Simulation summary

DFT (r2SCAN) predicts that Mg₈CuIn₂ [Immm] has an average Mg Bader charge of 1.34 e, an average Cu Bader charge of -4.17 e and an average In Bader charge of -3.27 e.